First-principles data

K2PtTeSe in C2/m
functional: MS-PBEl
ΔE_mix vs. Immm K2PtTe2 and Immm K2PtSe2: 14.98 meV per atom